r2SCAN gives a Zn atom (bonded to 4 O; 3.58 Å from the defect) (the lower in shift of 2 such) at interstitial H (charge +1; as a hydroxyl; nearest metals Ga at 2.3 Å, Zn at 2.6 Å, Zn at 2.9 Å, Zn at 3.6 Å and Zn at 3.6 Å) in low-density a-InGaZnO4 model with ρ = 5.53 g·cm⁻³ (remark: not checked against measurements; a learned potential made the glass; includes a lasting rearrangement of the glass; without the cell's charged background, about 0.2 eV higher per unit of positive charge; with the core hole its sign may differ) a Zn 1s binding energy shift without final-state effects, relative to the Zn average in the defect-free film of -0.34 eV and a Zn 1s binding energy shift in the initial-state approximation, relative to the same atom without the defect of 0.06 eV.

r2SCAN predicts that a Zn atom (bonded to 4 O; 3.17 Å from the defect) (the lower in shift of 2 such) at an O vacancy holding two H (charge +2; as one H on metal and a hydroxyl; the missing O was bonded to 3 In and 1 Zn; nearest metals Zn at 1.9 Å, In at 2.2 Å, In at 2.2 Å, In at 2.7 Å and Zn at 3.3 Å) in amorphous InZnO_x (In/Zn = 1/1) (remark: not checked against measurements; a learned potential made the glass; the structure isn't a minimum in HSE06; without the cell's charged background, about 0.2 eV higher per unit of positive charge; with the core hole its sign may differ) has a Zn 1s binding energy shift without final-state effects, relative to the Zn average in the defect-free film of -0.21 eV and a Zn 1s binding energy shift in the initial-state approximation, relative to the same atom without the defect of 0.01 eV.

r2SCAN gives a Zn atom (bonded to 4 O; 3.97 Å from the defect) at interstitial H (charge +1; as a hydroxyl; nearest metals Zn at 2.2 Å, Zn at 2.3 Å, In at 2.7 Å, In at 2.8 Å and Zn at 2.9 Å) in amorphous InZnO_x (In/Zn = 1/3) (remark: not checked against measurements; a learned potential made the glass; without the cell's charged background, about 0.2 eV higher per unit of positive charge; with the core hole its sign may differ) a Zn 1s binding energy shift without final-state effects, relative to the Zn average in the defect-free film of 0.08 eV and a Zn 1s binding energy shift in the initial-state approximation, relative to the same atom without the defect of 0.12 eV.

r2SCAN gives a Zn atom (bonded to 4 O; 2.57 Å from the defect) at interstitial H (charge -1; as a hydroxyl; nearest metals In at 2.3 Å, Zn at 2.4 Å, Zn at 2.5 Å, Zn at 2.5 Å and Zn at 2.6 Å) in amorphous In-Zn oxide (In:Zn = 1:5) (remark: not checked against measurements; a learned potential made the glass; metals trap two of the electrons, and in HSE06 such forms are almost never as stable as charge +1; without the cell's charged background, about 0.2 eV higher per unit of positive charge; with the core hole its sign may differ) a Zn 1s binding energy shift without final-state effects, relative to the Zn average in the defect-free film of 0.26 eV and a Zn 1s binding energy shift in the initial-state approximation, relative to the same atom without the defect of 0.10 eV.

r2SCAN gives a Zn atom (neighbours O at 1.89, 1.97, 2.00 and 2.01 Å; nearest metal In at 2.94 Å) in amorphous indium gallium zinc oxide with an atomic ratio of In:Ga:Zn = 1:3:2 (defect-free quenched configuration #1) (remark: not checked against measurements; a learned potential made the glass) a Zn 1s binding energy shift without final-state effects, relative to the Zn average in the defect-free film of -0.17 eV.

r2SCAN predicts that a Zn atom (bonded to 4 O; 3.58 Å from the defect) at an O vacancy (charge +2; the missing O was bonded to 1 In, 1 Ga and 2 Zn; nearest metals Zn at 2.0 Å, Zn at 2.3 Å, In at 2.6 Å, Ga at 2.9 Å and Ga at 3.2 Å) in amorphous In-Ga-Zn oxide (In:Ga:Zn = 5:1:3) (remark: not checked against measurements; a learned potential made the glass; includes a lasting rearrangement of the glass; without the cell's charged background, about 0.2 eV higher per unit of positive charge; with the core hole its sign may differ) has a Zn 1s binding energy shift without final-state effects, relative to the Zn average in the defect-free film of 0.36 eV and a Zn 1s binding energy shift in the initial-state approximation, relative to the same atom without the defect of 0.16 eV.

r2SCAN gives a Zn atom (neighbours O at 1.90 and 1.90 Å; H at 1.61 Å; nearest metal Zn at 2.89 Å; 1.61 Å from the defect) at an O vacancy holding two H (charge 0; as two H on metals; the missing O was bonded to 1 Ga and 3 Zn; nearest metals Zn at 1.7 Å, Zn at 1.9 Å, Zn at 1.9 Å, Ga at 2.4 Å and In at 3.5 Å) in amorphous indium gallium zinc oxide with an atomic ratio of In:Ga:Zn = 1:2:1 (remark: not checked against measurements; a learned potential made the glass; includes a lasting rearrangement of the glass; with the core hole its sign may differ) a Zn 1s binding energy shift without final-state effects, relative to the Zn average in the defect-free film of 0.96 eV and a Zn 1s binding energy shift in the initial-state approximation, relative to the same atom without the defect of 0.98 eV.

r2SCAN gives a Zn atom (bonded to 4 O; to 5 O without the defect; 2.40 Å from the defect) at interstitial H (charge +1; as a hydroxyl; nearest metals Zn at 2.4 Å, Zn at 2.4 Å, Zn at 2.5 Å, Zn at 2.7 Å and Zn at 2.8 Å) in amorphous indium gallium zinc oxide with an atomic ratio of In:Ga:Zn = 1:1:4 (remark: not checked against measurements; a learned potential made the glass; without the cell's charged background, about 0.2 eV higher per unit of positive charge; with the core hole its sign may differ) a Zn 1s binding energy shift without final-state effects, relative to the Zn average in the defect-free film of 0.35 eV and a Zn 1s binding energy shift in the initial-state approximation, relative to the same atom without the defect of 0.09 eV.